Simulation summary

α-quartz SiO2(0001) with a silanol number of 9.7 OH/nm² (all geminal), etch step (*O)SiF3 + HF(g) + MeOH(g) → *OH + CH3OH(g) + SiF4(g) (HF breaking the last Si-O back bond, with MeOH as the proton's relay; once the site has reacted with 1 HF), A_cell = 1.44 nm² by r2SCAN+rVV10 → highest occupied level of the slab relative to the vacuum level before reaction -8.18 eV, vacuum-aligned LUMO level of the starting slab -1.93 eV, highest occupied energy level of the slab relative to vacuum after the reaction step and removal of any gaseous product -8.12 eV, vacuum-aligned lowest unoccupied level of the product slab, free of gaseous products -1.89 eV